First-principles data

| compound | case | method | remark | result |
|---|---|---|---|---|
| a single Rh adatom on Ir(110) | - | r²SCAN+rVV10 | this method missed its lab check on metal adatoms; the program warned about an electronic state; the slab's magnetism may be an artefact | adsorption energy from the free atom (negative if bound) -5.698 eV |
| adsorbate-free Ru(0001) | band of the symmetric Ru-N stretch of NH2 bonded to two Ru (mixed with the skeletal bend at Ru bonded to N and 9 Ru; one mode per cell) at the reacting site after the step NH3 → NH2* + H* (NH3 dissociates at a bond to H), lateral cell size 1.0 nm² | PBEsol | such values missed their lab check in r2SCAN+rVV10; the product may have lower forms | harmonic wavenumber 525 cm-1 |